Computed values

SnSi7C8 in Pm, neutral C interstitial, 32-atom cell / SCAN / net spin moment of the cell 1.969 μB / largest spin moment on one atom 0.416 μB
HfO8Si2Zr in #8, vanadium atom occupying a Si lattice site (site 2 of 2), 12.5% V doping / vdW-DF-C09 / net spin moment of the cell 1 μB / largest spin moment on one atom 0.921 μB
Ge3N8Si3 in #174, O_N defect (next to 3 Ge), 6.25% O doping / r2SCAN (remark: doubtful: the moment doesn't fit the electron count, so bands are partly filled on this k-mesh) / net spin moment of the cell 0.851 μB / largest spin moment on one atom 0.091 μB
nevskite (BiSe) in P-3m1, Pb substituting for Bi (site 2 of 3), 1 in 18 / LDA (remark: doubtful) / net spin moment of the cell 0.001 μB / largest spin moment on one atom 0.000 μB
GeSi11 in #8, V_Si^0 defect (site 11 of 11), 36-site supercell / HSE03 (remark: doubtful) / net spin moment of the cell 2 μB / largest spin moment on one atom 0.200 μB
Al8As5P3 in #6, V_As^0 defect (site 2 of 5), 32-site supercell / r2SCAN (remark: doubtful: the moment doesn't fit the electron count, so bands are partly filled on this k-mesh) / net spin moment of the cell 0.890 μB / largest spin moment on one atom 0.078 μB
lead tin iodide Pb2SnI6 in #164, Se_I defect (site 1 of 3), 1-in-24 replacement / PBE+D3(BJ) / net spin moment of the cell 0.993 μB / largest spin moment on one atom 0.249 μB
GeMg2O6Si in #146, Mg_Ge^0 defect, 40-site supercell / PBEsol / net spin moment of the cell 2 μB / largest spin moment on one atom 0.110 μB
tungsten molybdenum sulfide WMoS4 in #187, Sb_Mo defect, +2.25% equibiaxial strain parallel to (0001), Sb doping level 25% / LDA (remark: doubtful) / net spin moment of the cell 0.001 μB / largest spin moment on one atom 0.000 μB
magnesium zinc oxide MgZnO2 in #26, V_Mg^0 defect, 32-site supercell / PBEsol / net spin moment of the cell 2 μB / largest spin moment on one atom 0.277 μB
CuAu-ordered GaAlN2 in P-4m2, neutral N vacancy, 32-atom cell / optB88-vdW / net spin moment of the cell 0.957 μB / largest spin moment on one atom 0.207 μB
magnesium cadmium mercury telluride Mg2CdHgTe4 in #6, V_Mg^0 defect (site 1 of 2), 32-site supercell / MS2 (remark: doubtful: the moment doesn't fit the electron count, so bands are partly filled on this k-mesh) / net spin moment of the cell 1.205 μB / largest spin moment on one atom 0.095 μB
BaSrZrTiO6 in P42/m, V substituting for Zr, 1 in 4 / LDA / net spin moment of the cell 1 μB / largest spin moment on one atom 0.777 μB
Fe2Co4InSb in R-3m, Hg substituting for In, 1 in 4 / r2SCAN / net spin moment of the cell 47.02 μB / largest spin moment on one atom 3.171 μB
rock-salt PbSe in Fm-3m, neutral Pb vacancy, 32-atom cell / PBE / net spin moment of the cell 0.022 μB / largest spin moment on one atom 0.001 μB
AsClCsLa in #160, Se_Cl defect, 1-in-7 replacement / PBE (remark: doubtful: the moment doesn't fit the electron count, so bands are partly filled on this k-mesh) / net spin moment of the cell 0.793 μB / largest spin moment on one atom 0.044 μB
magnesium cadmium fluoride Mg3CdF8 in #10, V_F^0 defect (site 4 of 4), 24-site supercell / PBEsol (remark: doubtful) / net spin moment of the cell 0.122 μB / largest spin moment on one atom 0.022 μB
cadmium magnesium oxide CdMg4O5 in #119, N_O defect (site 3 of 3), 10% N doping / PBEsol / net spin moment of the cell 1.002 μB / largest spin moment on one atom 0.510 μB
GeSb2Se4, I_Se defect (site 4 of 4) in a sheet, 1-in-16 replacement / r²SCAN+rVV10 (remark: doubtful: the moment doesn't fit the electron count, so bands are partly filled on this k-mesh) / net spin moment of the cell 0.778 μB / largest spin moment on one atom 0.083 μB
α-quartz germanium oxide in #154, Al_Ge defect, 16.7% Al doping / PBE+D3 / net spin moment of the cell 1 μB / largest spin moment on one atom 0.315 μB
lanthanum yttrium oxide La5YO9 in #8, F_O defect (site 1 of 9), 1-in-18 replacement / r2SCAN / net spin moment of the cell 1 μB / largest spin moment on one atom 0.034 μB
lithium tantalum niobium oxide Li2TaNbO6 in #146, Mo_Nb defect, 1-in-4 replacement / PBEsol / net spin moment of the cell 1 μB
Ge2O6Sn in #5, Ag_Sn defect, 1-in-4 replacement / PBEsol / net spin moment of the cell 1 μB / largest spin moment on one atom 0.207 μB
Br3Cl3V2, S_Cl defect in a sheet, 8.33% S doping / HSE06 / net spin moment of the cell 15 μB / largest spin moment on one atom 1.929 μB
lithium copper iron chloride Li4CuFeCl8 in #12, Se_Cl defect (next to 1 Fe and 4 Li), 12.5% Se doping / BLYP / net spin moment of the cell 3.433 μB / largest spin moment on one atom 3.032 μB
montroydite (mercury oxide), P_O defect, 1-in-16 replacement / rVV10 / net spin moment of the cell 1 μB / largest spin moment on one atom 0.271 μB
NiTe2 (nickel ditelluride) in #205, Ni_Te^0 defect, 24-site supercell / r2SCAN (remark: doubtful: the moment doesn't fit the electron count, so bands are partly filled on this k-mesh) / net spin moment of the cell 1.657 μB / largest spin moment on one atom 0.911 μB
CrF3 (chromium trifluoride) in #167, Zn_Cr defect, 12.5% Zn doping / optB88-vdW / net spin moment of the cell 20 μB / largest spin moment on one atom 2.709 μB
anatase-type stannic oxide, P_O defect, 1-in-20 replacement / mBJ / net spin moment of the cell 1 μB / largest spin moment on one atom 0.476 μB
HgZn5SeTe5 in P3m1, Ga substituting for Zn (site 2 of 5), 1 in 15 / PBEsol (remark: doubtful) / net spin moment of the cell 0.333 μB / largest spin moment on one atom 0.068 μB
AuBr (gold monobromide) in #138, S_Br defect, (001)-oriented, in-plane biaxial strain of +1.2%, 1 of 16 sites doped / PBE+D3(BJ) (remark: doubtful: the moment doesn't fit the electron count, so bands are partly filled on this k-mesh) / net spin moment of the cell 0.732 μB / largest spin moment on one atom 0.248 μB
MoS2Te2W in #156, As_S defect (next to 3 W), 25% As doping / rVV10 (remark: doubtful) / net spin moment of the cell 0.452 μB / largest spin moment on one atom 0.163 μB